We ran PET-OMAD-S+D3(BJ) (machine-learned potential) on rhombohedral Al7P2As3Sb2 (space group No. 160) and found that its single-crystal elastic constant C44 is 30.01 GPa, its polycrystalline Poisson's ratio ν (Hill average) is 0.296, its H_V (empirical estimate) is 4.962 GPa, its polycrystalline longitudinal sound velocity is 5.536 km/s, its shear sound speed (polycrystalline) is 2.982 km/s and its θ_D from the mean sound velocity is 348.1 K. We ran MACE-MPA-0 (machine-learned potential) on tetragonal IrLaGe2Si (space group No. 107) and found that its single-crystal elastic constant C44 is 58.58 GPa, its polycrystalline Poisson's ratio ν (Hill average) is 0.298, its polycrystalline longitudinal sound velocity is 4.638 km/s, its shear sound speed (polycrystalline) is 2.490 km/s and its θ_D from the mean sound velocity is 307.7 K. We ran MACE-MPA-0 (machine-learned potential) on tetragonal InCuSiSe4 (space group No. 82) and found that its single-crystal elastic constant C44 is 24.69 GPa, its polycrystalline Poisson's ratio ν (Hill average) is 0.288, its polycrystalline longitudinal sound velocity is 3.353 km/s, its shear sound speed (polycrystalline) is 1.831 km/s and its θ_D from the mean sound velocity is 205.1 K. When chalcopyrite InAgS2 is calculated with PET-OMAD-S (machine-learned potential), the single-crystal elastic constant C44 is 22.07 GPa, the largest normal-mode wavenumber at the simulation cell's Brillouin-zone center is 311.5 cm-1, the polycrystalline Poisson's ratio ν (Hill average) is 0.384, the polycrystalline longitudinal sound velocity is 4.030 km/s, the shear sound speed (polycrystalline) is 1.749 km/s and the θ_D from the mean sound velocity is 204.3 K. Measurements on it find a Debye temperature of 201 K (chalcopyrite). We ran SevenNet-l3i5 (machine-learned potential) on tetragonal Pt2HfSr (space group No. 123) and found that its single-crystal elastic constant C44 is 21.77 GPa, its polycrystalline Poisson's ratio ν (Hill average) is 0.376, its polycrystalline longitudinal sound velocity is 3.326 km/s, its shear sound speed (polycrystalline) is 1.484 km/s and its θ_D from the mean sound velocity is 180.0 K. When tetragonal SnCu5Si (space group No. 123) is calculated with SevenNet-0 (machine-learned potential), the single-crystal elastic constant C44 is 16.39 GPa, the polycrystalline Poisson's ratio ν (Hill average) is 0.418, the polycrystalline longitudinal sound velocity is 4.096 km/s, the shear sound speed (polycrystalline) is 1.535 km/s and the θ_D from the mean sound velocity is 213.8 K. We ran SevenNet-l3i5 (machine-learned potential) on LaPd2GeSi (space group I4mm) and found that its single-crystal elastic constant C44 is 36.91 GPa, its polycrystalline Poisson's ratio ν (Hill average) is 0.374, its polycrystalline longitudinal sound velocity is 4.433 km/s, its shear sound speed (polycrystalline) is 1.987 km/s and its θ_D from the mean sound velocity is 249.4 K. When tetragonal Cu3ZrS4 (space group No. 121) is calculated with PET-MAD-S 1.6 (machine-learned potential), the single-crystal elastic constant C44 is 17.75 GPa, the polycrystalline Poisson's ratio ν (Hill average) is 0.420, the polycrystalline longitudinal sound velocity is 4.744 km/s, the shear sound speed (polycrystalline) is 1.758 km/s and the θ_D from the mean sound velocity is 222.3 K. We ran PET-OMat-S (machine-learned potential) on CaNiGeSi2 (space group I4mm) and found that its single-crystal elastic constant C44 is 47.57 GPa, its polycrystalline Poisson's ratio ν (Hill average) is 0.303, its polycrystalline longitudinal sound velocity is 5.624 km/s, its shear sound speed (polycrystalline) is 2.988 km/s and its θ_D from the mean sound velocity is 386.9 K. We ran MACE-MPA-0 (machine-learned potential) on trigonal In2AgAuNi (space group No. 156) and found that its single-crystal elastic constant C44 is 24.10 GPa, its polycrystalline Poisson's ratio ν (Hill average) is 0.377, its polycrystalline longitudinal sound velocity is 3.219 km/s, its shear sound speed (polycrystalline) is 1.430 km/s and its θ_D from the mean sound velocity is 177.6 K. We ran SevenNet-l3i5 (machine-learned potential) on trigonal CuAgPd (space group No. 156) and found that its single-crystal elastic constant C44 is 31.53 GPa, its polycrystalline Poisson's ratio ν (Hill average) is 0.370, its polycrystalline longitudinal sound velocity is 4.262 km/s, its shear sound speed (polycrystalline) is 1.937 km/s and its θ_D from the mean sound velocity is 262.7 K. We ran PET-MAD-S 1.6 (machine-learned potential) on trigonal Zn3Hg3S4Se2 (space group No. 156) and found that its single-crystal elastic constant C44 is 16.84 GPa, its polycrystalline Poisson's ratio ν (Hill average) is 0.348, its polycrystalline longitudinal sound velocity is 3.688 km/s, its shear sound speed (polycrystalline) is 1.781 km/s and its θ_D from the mean sound velocity is 207.1 K.